Computed values

compound, space group, system, method, remark, result
YSi, P21/m, -, HSE06 hybrid DFT, -, density of states N(E) averaged over approximately EF ± 0.4 eV 0.422 states/eV per atom
BaAlSiN3, P21, -, DFT (PBEsol), -, volume 12.6 Å3/atom
Ag5Cu3, P4/mmm, -, EAM (force field), -, G_VRH 35.80 GPa; VRH Young's modulus 97.54 GPa; C11 175.8 GPa; C12 73.40 GPa; C13 107.1 GPa; C33 135.4 GPa
SiSe2F5, C2/m, -, r2SCAN meta-GGA, doubtful: it includes the strain energy of another functional's geometry, E_f -2.33 eV/atom
NbWAsP, Imm2, -, PET-OMat-S (machine-learned potential), -, lowest zone-center optical phonon frequency (negative if imaginary) 143.0 cm^-1
Rh2In2Sn, P-3m1, -1.5% biaxial strain in the (0001) plane, DFT-LDA, -, density of states N(E) averaged over approximately EF ± 0.2 eV 0.434 states/eV per atom
LaTi2PdRh, I4mm, -, DFT (PBEsol), -, volume 19.7 Å3/atom
In4Br3Cl, Cm, -, DFT (PBEsol), doubtful, "mean electronic dielectric constant ε∞ 8.474; n_avg (long-wavelength limit, mean over directions) 2.911"